Simulation summary

BrCl3Fr3Rb (Amm2) / mBEEF / median energy of the optical transitions: 11.33 eV
HgLi2S2SnTe2 (Fmm2) / r2SCAN / median energy of the optical transitions: 4.632 eV
CN2OS2 (P212121) / r2SCAN+D3(BJ) / median energy of the optical transitions: 6.383 eV
Cd3MgSeTe3 (P3m1), -2.4% biaxial strain in the (0001) plane / r2SCAN / median energy of the optical transitions: 5.045 eV / energy relative to the unstrained cell: 9.364 meV/atom / mean in-plane stress, positive in tension: -1.818 GPa
Ca3CdS4 (Pmmm) / LDA / median energy of the optical transitions: 5.399 eV
GeF4 (I-43m), at 1 GPa / AK13 / median energy of the optical transitions: 15.40 eV
pyrite-type O2Zn, +3% uniaxial strain along [110], other dimensions held / PBEsol / median energy of the optical transitions: 8.869 eV / energy relative to the unstrained cell: 6.046 meV/atom / uniaxial stress, positive in tension: 6.909 GPa
BaCaNH (P63mc) / PBEsol / median energy of the optical transitions: 4.260 eV